## Na3Sb (10-11) (P6_3/mmc) covered by WP2 (010) (Cmc2_1)
r²SCAN+rVV10 results
shortest distance across: 2.62 Å
interface dipole: 2.55 eV

## Bi4Si3O12 (110) (I-43d) covered by TaN (10-10) (P-6m2)
r²SCAN+rVV10 results
remark: this method failed a lab check: work of separation
work of separation: 0.81 J/m²

## BeS (110) (F-43m) contacted by NdMg2 (110) (Fd-3m)
r²SCAN+rVV10 with HSE06 band edges results
remark: this method failed a lab check: a barrier's change between two metals on one substrate; 4f levels left out
electron barrier: 1.23 eV
hole barrier: 2.85 eV

## ScNbO4 (110) (P2/c) deposited on Ca2Ta2O7 (110) (Fd-3m)
r²SCAN+rVV10 with HSE06 band edges results
valence offset (film less substrate): -1.34 eV
conduction offset (film less substrate): 0.09 eV

## monolayer HfSe2 on Cd(0001)
r²SCAN+rVV10 results
unrelaxed work of separation: 0.506 J/m²
spacing: 3.115 Å
work function of the contact: 3.927 eV
change of vacuum level on adding the sheet: 0.945 eV

## Sn (100)/YAlO3 (100) interface
r²SCAN+rVV10 results
remark: this method failed a lab check: a work of adhesion's change between two substrates
work of separation: 0.67 J/m²
work of adhesion (at most twice the metal's surface energy): 0.67 J/m²
contact angle: 83 degrees

## junction between β-In0.5Al1.5O3 and β-Al0.5In0.25Ga1.25O3, (010) orientation, at the in-plane lattice constant of β-Al0.5Ga1.5O3
a dielectric-dependent hybrid + SOC results
electron barrier from the first layer into the second: -0.561 eV
computed first layer's gap: 6.152 eV
computed second layer's gap: 5.213 eV

## Al0.0625Ga0.9375N/Al0.3125Ga0.6875N on GaN(0001)
HSE06 + SOC results
remark: this method failed a lab check: barrier for holes
hole barrier from the first layer into the second: 0.178 eV

## NbGa3 on top of AlN (0001)
r²SCAN with HSE06 band edges results
remark: this method failed its lab check
electron barrier: 2.48 eV
hole barrier: 3.12 eV

## UO2F2 (0001) (R-3m) covered by GaSe (0001) (P-6m2)
r²SCAN+rVV10 results
work of separation: 0.17 J/m²
shortest distance across: 3.19 Å
interface dipole: -1.10 eV

## C (111) (Fd-3m) covered by CaMg2As2 (0001) (P-3m1)
r²SCAN+rVV10 results
shortest distance across: 2.06 Å

## bilayer with HfSe2 on top of W0.5Mo0.5Te2
r²SCAN+rVV10 with HSE06 band edges results
remark: this method failed a lab check: barrier for holes
hole barrier from the lower sheet into the upper: 0.877 eV